DFT results

AuIn7Ga24O48 (space group P1) / hybrid DFT (HSE06) / computed band gap: 2.65 eV
GdLuO3 (space group Pnma) / r2SCAN+U, at the ground state's structure / estimated depth of Ce³⁺'s 5d level below the conduction band: 0.41 eV